Simulation summary

Crystal  Symmetry  Functional  Result
Fe2O3  Pna21  r2SCAN+U  magnetisation with spins free to turn 0.12 T; lead of the lowest order, collinear or not, over parallel spins 236 meV per magnetic atom
C₆Mn₃N₈S₃  #174  r2SCAN+U+rVV10  magnetisation with spins free to turn 0.00 T; lead of the lowest order, collinear or not, over parallel spins 77 meV per magnetic atom
Bi₂Fe₄O₉  #55  DFT-r2SCAN  magnetisation with spins free to turn 0.00 T; net moment per magnetic atom with spins free to turn 0.00 μB
Cd₂Cu₃Mn₃O₂₄Tc₈  #200  r2SCAN+U  magnetisation with spins free to turn 0.23 T; lead of the lowest order, collinear or not, over parallel spins 180 meV per magnetic atom
MnFe6In4TiO18  P21212  r2SCAN+U  magnetisation with spins free to turn 0.09 T; lead of the lowest order, collinear or not, over parallel spins 195 meV per magnetic atom
Mn₃O₄Sr  #215  r2SCAN+U  magnetisation with spins free to turn 0.00 T; net moment per magnetic atom with spins free to turn 0.00 μB